DFT results

With GGA-PBEsol, we obtain for Li$_{4}$Cu$_{4}$PAs$_{3}$ (Amm2) an atomic volume of 14.6 A^3/atom.